Computed values

optB88-vdW//rev-vdW-DF2 run on HCOO adsorbed on Cl-precovered Rh(211) with 5.6 Cl atoms per nm², slab area 1.07 × 10⁻¹⁴ cm² per cell (remark: the same calculation in rev-vdW-DF2 missed its lab check on clean surfaces) finished: E_form (ref. H2O(g), CH4(g), H2(g)) = 1.50 eV, change in adsorbate binding energy from the clean surface (positive = weakened, negative = strengthened) = 0.94 eV
PBEsol on r2SCAN geometries run on amorphous Ta2O5 between TiN(001) electrodes, model's 39 N atoms bonded to six Ti in the electrode in a stack (remark: atoms' shifts narrowly missed their lab check; one small model of the interface) finished: avg. N 1s ΔBE (initial state, vs. electrode-interior avg.) = 0.06 eV, lowest N 1s binding energy shift without final-state screening, with zero at the mean line in the electrode interior = -0.08 eV, maximum initial-state N 1s binding energy minus the mean value inside the electrode = 0.17 eV
binary-encounter-Bethe (BEB) theory on G0W0 levels//ωB97X-D3(BJ) run on gaseous Al(CF3)Cl2, name: dichloro(trifluoromethyl)aluminium (remark: not checked against measurements) finished: ionization rate constant Kiz for Maxwellian electrons at Te = 2 eV = 1.1e-16 m³/s, ionization rate constant Kiz for Maxwellian electrons at Te = 3 eV = 1.4e-15 m³/s, ionization rate constant Kiz for Maxwellian electrons at Te = 5 eV = 1.2e-14 m³/s, ionization rate constant Kiz for Maxwellian electrons at Te = 10 eV = 7.7e-14 m³/s
r²SCAN run on amorphous gallium-zinc oxide (5:1 Ga:Zn), O atom (bonded to 2 Ga and 1 Zn; 2.66 Å from the defect) at an O vacancy holding one H (charge -1; as H on metal; the missing O was bonded to 3 Ga; nearest metals Ga at 1.9 Å, Ga at 2.0 Å, Ga at 2.5 Å, Ga at 2.9 Å and Zn at 3.0 Å) (remark: not checked against measurements; a learned potential made the glass; metals trap two of the electrons; includes a lasting rearrangement of the glass; without the cell's charged background, about 0.2 eV higher per unit of positive charge; with the core hole its sign may differ) finished: initial-state O 1s binding energy relative to the average for oxygen in the defect-free film = -0.37 eV, O 1s binding energy shift in the initial-state approximation, relative to the same atom without the defect = -0.10 eV
GGA-PBEsol run on SiO2(101) (α-cristobalite, 4.9 single silanols/nm²), band of the Hf-O stretch of O bonded to C and Hf (mixed with the skeletal bend at O bonded to C and Hf; one mode per cell) at the reacting site after the step O-HfCl3* + glycol → O-HfCl2(OCH2CH2OH)* + HCl (earlier: HfCl4 binds at O-H and loses Cl as HCl), computational cell 1.6 nm² in area (remark: not checked against measurements; another conformer than in r2SCAN+rVV10; the product may have lower forms; rough, from few k-points) finished: IR band intensity per simulation cell (sum over both field directions parallel to the surface) = 140 km/mol
RPBE run on diffusive transport of gold in the bulk of iridium (remark: the same calculation in r2SCAN missed its lab check) finished: Au_Ir–V_Ir pair migration barrier = 2.47 eV
ωB97X-D3(BJ) run on BCl3···GeH2 reactant complex on the gas-phase insertion pathway to BCl2GeH2Cl, calculated as a singlet finished: entropy relative to the separated reactants at 298 K and 1 bar = -143.3 J/(mol K), length of the additional B-H bond between the two reactants = 1.31 Å, MBO(B–H) for the additional bond between reactants 1 and 2 = 0.57, sum of Hirshfeld atomic charges Σq over the fragment from reactant 1 = -0.17 e
RPBE//r2SCAN+rVV10 run on (2×1)-reconstructed Si(100) carrying one Cl on every dimer atom, etch step (*Si)2(*SiCl)SnCl + Cl(g) → Sn-Cl-Si, with the radical bridging the two atoms whose bond has parted (Cl• breaking the Sn-Si back bond, from the Sn side; Sn in place of the reacting Si atom), periodic surface cell, 1.18 nm² in area (remark: not checked against measurements; without the halogen atom's spin-orbit coupling) finished: initial-state adsorption energy E_ads (negative values indicate binding) = -0.17 eV
LAK on r2SCAN geometries run on amorphous In-Ga oxide (In:Ga = 1:1), In atom (bonded to 5 O at 2.11 to 2.22 Å), defect-free, quenched sample 6 (remark: such values missed their lab check, which had only other elements; a learned potential made the glass; the sign means little, as η is near 1) finished: indium-115 quadrupolar coupling C_Q = -194 MHz
PBEsol on HSE06 geometries run on corundum (Al2O3), Zn–N complex (Zn_Al–N_O), charge +1, spin 1/2, about C1 symmetry, nucleus: O with 1 N at 1.42 Å, 1 Zn at 1.97 Å and 2 Al at 1.99 to 2.16 Å, 1.42 Å from the atom with the most spin (remark: this charge is never the stable one) finished: ¹⁷O hyperfine coupling (Axx + Ayy + Azz)/3 = -7.11 MHz, electron–nuclear dipolar coupling constant T for ¹⁷O (A∥ = A_iso + 2T) = -23.7 MHz, ¹⁷O NQCC = -11.5 MHz, N↑ − N↓ in the atom's Voronoi cell = 0.126 electrons
rev-vdW-DF2 run on Ru(0001), with a quarter layer of O in hcp hollows (2×2), band of the symmetric W-F stretch of F bonded to Ru and W (one mode per cell) at the reacting site after the step WF6 → WF5* + F*, 1.0 nm² cell (remark: not checked against measurements; the product may have lower forms) finished: surface-normal component of the infrared intensity per cell = 23 km/mol
HSE run on HfZrO4 [No. 7], Y–C complex (Y_Zr–C_O), polar orthorhombic phase, Hf and Zr in alternate (001) planes, charge 0, spin 1/2, on the O site with 2 Hf and 1 Zr at a mean 2.11 Å, about C1 symmetry, nucleus: Y with 7 O at 2.16 to 2.99 Å and 1 C at 2.52 Å, part of the defect, 2.52 Å from the atom with the most spin (remark: this charge is never the stable one; the isotropic part lacks core polarization) finished: A_iso(⁸⁹Y) = -39.0 MHz, Y-89 axial HFCC b (A∥ = a_iso + 2b) = -4.50 MHz
ωB97X-D3(BJ) run on transition state of the gas-phase ligand exchange Rh(EtCp)(chd) + AlCl3 → Rh(chd)Cl + Al(EtCp)Cl2, singlet path, step 1 of 2; chd: 1,3-cyclohexadiene finished: imag. freq. (abs. value) = 67 cm^-1, sum of Hirshfeld atomic charges Σq over the fragment from reactant 1 = 0.37 e
r2SCAN+rVV10 run on MoCl5 adsorbate on a hydroxylated monoclinic HfO2(001) surface with a bridging OH coverage of 7.6 per nm², not dissociated, surface concentration 0.95E14 cm-2 (remark: not checked against measurements; at best metastable, as a reacted form is lower in r2SCAN+rVV10) finished: E_slab+ads − E_slab − E_ads,free = -2.14 eV
r²SCAN run on amorphous indium-zinc oxide (5:1 In:Zn), H atom (neighbours Zn at 1.72 Å (which has 4 O), In at 2.05 Å (4 O); nearest O at 2.79 and 2.85 Å) at an O vacancy holding two H (charge 0; as two H on metals; the missing O was bonded to 2 In and 1 Zn; nearest metals Zn at 1.9 Å, In at 2.2 Å, In at 2.4 Å, Zn at 3.2 Å and In at 3.4 Å) (remark: such values missed their lab check, which had only other elements; a learned potential made the glass; the structure isn't a minimum in HSE06) finished: quadrupolar coupling C_Q(²H) = 0.039 MHz, EFG asymmetry parameter η = 0.60
r²SCAN run on amorphous 1:4:1 indium-gallium-zinc oxide, Ga atom (bonded to 5 O; to 4 O without the defect; 2.92 Å from the defect) at an O vacancy (charge +2; the missing O was bonded to 3 Ga; nearest metals Ga at 2.4 Å, Ga at 2.7 Å, Ga at 2.9 Å, Ga at 3.3 Å and Ga at 3.5 Å) (remark: not checked against measurements; a learned potential made the glass; without the cell's charged background, about 0.2 eV higher per unit of positive charge; with the core hole its sign may differ) finished: initial-state Ga 1s binding energy relative to the average for gallium in the defect-free film = 0.12 eV, Ga 1s binding energy shift in the initial-state approximation, relative to the same atom without the defect = 0.06 eV
PBEsol ΔSCF on r2SCAN+rVV10 geometries run on Si3N4(0001) (β phase, NH2: 6.0 nm⁻², NH: 6.0 nm⁻²), N atom (in Cl5H5HfN3Si2; bonded to H, Si and Hf) of the adsorbed product of the step Hf-N-H* + Si2Cl6 → Hf-N-Si(SiCl3)Cl2* + HCl (earlier: HfCl4 binds at N-H and loses Cl as HCl, then NH3 replaces the grafted group's Cl with NH2, releasing HCl (three times); SiCl3 = trichlorosilyl), adsorbed at a surface density of 0.67 × 10¹⁴ per cm² (remark: not checked against measurements; the product may have lower forms) finished: N 1s chemical shift referenced to the nitrogen atom bonded to 3 H in the free NH3 molecule = -5.21 eV
PBEsol ΔSCF on r2SCAN+rVV10 geometries run on Cu(111) (clean surface), N atom (in NO2; bonded to 2 O) of reacted HNO3 (split into NO2 (on Cu) and OH (on Cu)), adsorbed at a surface density of 1.14 × 10¹⁴ per cm² (remark: other products may be lower) finished: N 1s core-level binding energy (CLBE, Fermi-level reference, aligned to one measured peak) = 400.65 eV
HSE06+D3(BJ) run on near-interface V_O, amorphous Al2O3 on 1L WSe2, 3-coordinated site (all Al) in amorphous Al2O3, 4.3 Å away from interface 2 (remark: one site in one model; one charge is only metastable; the glass itself may hold the carrier; includes a wider rearrangement of the stack; the defect moves or rebonds away from this site; not converged with the cell's size; a lower structure may be missing; this method missed its lab check; includes rebonding) finished: mass-weighted displacement ΔQ between charge states +2 and 0 = 10.4 amu^½ Å
HISS run on extra H atom at an interstitial site near the amorphous La2O3/amorphous HfO2 interface, 1.2 Å deep in the amorphous La2O3 measured from interface #1, number of bonds: 1 to O for charge +1 e, 3 to La for charge -1 e (remark: one site in one model; includes a wider rearrangement of the stack; not converged with the cell's size; the same calculation in HSE06 missed its lab check) finished: Fermi level above the amorphous La2O3 VBM at which charge states +1 and -1 have equal formation energy = 3.55 eV
PBE0-D3(BJ)//ωB97X-D3(BJ) run on oxidative addition [Ir(Me-amd)(CO)] + CH4 → [IrH(Me-amd)(CH3)(CO)] in the gas phase, Me-amd: N,N'-dimethylacetamidinate (remark: the same calculation in ωB97M-V missed its lab check on activation energies) finished: enthalpy of the singlet transition state for step 2 of 2 relative to the separated reactants at 298 K = -75.1 kJ mol⁻¹
r²SCAN run on amorphous gallium-zinc oxide (1:5 Ga:Zn), Zn atom (neighbours O at 1.96, 1.96 and 2.05 Å; H at 1.68 Å; nearest metal Zn at 2.61 Å; 1.68 Å from the defect) at an O vacancy holding one H (charge -1; as H on metal; the missing O was bonded to 4 Zn; nearest metals Zn at 1.6 Å, Zn at 1.7 Å, Zn at 1.7 Å, Zn at 2.2 Å and Zn at 3.5 Å) (remark: not checked against measurements; a learned potential made the glass; metals trap two of the electrons, and in HSE06 such forms are almost never as stable as charge +1; without the cell's charged background, about 0.2 eV higher per unit of positive charge; with the core hole its sign may differ) finished: initial-state Zn 1s binding energy relative to the average for zinc in the defect-free film = 0.68 eV, Zn 1s binding energy shift in the initial-state approximation, relative to the same atom without the defect = 0.51 eV
LAK on r2SCAN geometries run on P-doped SnO2 (P42/mnm, 2.08% of Sn sites substituted, 5.7×10²⁰ cm⁻³), neutral dopants arranged periodically, fixed undoped r2SCAN cell, without spin-orbit interaction (remark: not checked against measurements) finished: number of free electrons per dopant atom = 1
r2SCAN with semicore states run on amorphous InGaZnO4 cooled from the melt at 3 K/ps, O atom (bonded to 2 Ga and 1 Zn at 1.86 to 1.93 Å), quenched structure 6, no defects (remark: such values missed their lab check; a learned potential made the glass) finished: ¹⁷O quadrupolar coupling constant C_Q = 5.23 MHz
HSE06 on r2SCAN geometries run on amorphous indium-gallium oxide (1:5 In:Ga), H atom (neighbours Ga at 1.52 Å (which has 3 O); nearest O at 2.16 and 2.41 Å) at interstitial H (charge -1; as H on metal; nearest metals Ga at 1.5 Å, Ga at 2.2 Å, Ga at 2.6 Å, Ga at 3.2 Å and Ga at 3.3 Å) (remark: such values missed their lab check, which had only other elements; a learned potential made the glass; usually not the lowest form at this charge) finished: quadrupolar coupling C_Q(²H) = 0.080 MHz, EFG asymmetry parameter η = 0.26
HISS + transition-state theory with r2SCAN prefactors run on one H atom captured in an O vacancy in a-InGaZnO_x (In:Ga:Zn = 2:1:1), avg. over sites (remark: a learned potential made the glass; not checked against measurements) finished: log10(k/s⁻¹) for the lowest-barrier M–H → hydroxyl conversion at 250 °C, q = +1 = -0.2
r²SCAN run on AlAs [No. 216], substitutional As on the Al site at the As core of the full 60° dislocation, Burgers vector 1/2⟨110⟩, line along ⟨110⟩, glide plane (111), core structure: glide set, with a 5/7 ring and a single period, one defect per 16.1 Å of line (remark: this method missed its lab check in Si; includes the potential of a charged line, which depends on the cell) finished: Eb to the dislocation (Eb > 0 attractive), EF at midgap, q_core = +2, q_bulk = +1 = 0.67 eV, binding energy to the dislocation in charge state +2 (positive = attractive) = 1.18 eV, binding energy to the dislocation in charge state +1 (positive = attractive) = 0.75 eV
HSE06 ΔSCF on r2SCAN+rVV10 geometries run on ZrO2(-111) (monoclinic, clean surface), F atom (bonded to C; one of 6 alike) of intact adsorbed octafluorocyclobutane, adsorbed at a surface density of 0.75 × 10¹⁴ per cm² (remark: its lab check passed, but had no case like this) finished: F 1s core-level binding energy (CLBE, from the surface's pre-adsorption vacuum level, aligned to one measured peak) = 694.43 eV
r²SCAN run on an O vacancy with added 2 H near the interface of GeO2 on Ge(001), 0.4 Å into the amorphous GeO2 from interface 1 (remark: one site in one model; this method missed its lab check) finished: O–H separation at charge state 0 = 0.982 Å, harmonic O-H stretching-mode wavenumber (q = 0) = 3381 cm^-1, anharmonically corrected O-H stretching frequency, q = 0 = 3082 cm^-1, harmonic O–deuterium stretch wavenumber, q = 0 = 2461 cm^-1, anharmonic O-D stretch wavenumber at charge state 0 = 2305 cm^-1
r2SCAN+rVV10 run on amorphous Ta2O5, reaction Ta-O + HBr → Ta-Br + H-O of one molecule with one Ta-O bond, at one 1.9 Å bond picked as typical, with the attacked Ta bonded to 6 O, and the leaving O to 3 Ta at angles of 125° and 140° to the bond, in the product (remark: a learned potential made the glass; other bonds change too; the molecule splits at another bond first; the attacked bond doesn't fully break) finished: Ta–O distance (attacked atom to leaving atom) = 2.11 Å, internuclear distance r between the attacked tantalum and the bromine of the attacking molecule = 2.58 Å, internuclear distance r from the transferred H to the Br of the attacking molecule = 5.12 Å, d(O_leaving–H_transferred) = 0.98 Å
r2SCAN molecular dynamics run on pristine (100)-oriented Si0.5Ge0.5 surface with p(2×2)-ordered asymmetric dimers, recoil ejection of Si from the surface, kick along the outward normal to the Si atom, which has 3 Si-Ge and 1 Si-Si bonds to the surface and lies 1.55 Å below the highest atom, 1.22 nm² cell at 0 K, one trajectory after a recoil of 9.686 eV finished: kinetic energy of Si along the surface normal at t = 61.34 fs = 2.12 eV, kinetic energy of Si along the surface normal at t = 75.01 fs = 1.43 eV, kinetic energy of Si along the surface normal at t = 94.04 fs = 0.90 eV, kinetic energy of Si along the surface normal at t = 116.33 fs = 0.61 eV
r2SCAN+rVV10 run on amorphous SiOCN with 11% H (modelled as Si40O40N18C10H14), reaction Si-O + H2S → Si-SH + H-O of one molecule with one Si-O bond, at one 1.68 Å bond picked for a low product, with the attacked Si bonded to 2 O, 1 N and 1 C, and the leaving O to 2 Si at an angle of 153° to the bond, in the product (remark: the glass is a bond-switching model) finished: net Bader charge of the silicon atom under attack = 2.90 e, Bader charge q(O) of the leaving atom = -1.44 e, QTAIM charge of the molecule's S atom = -0.62 e, q_Bader(transferred H) = 0.63 e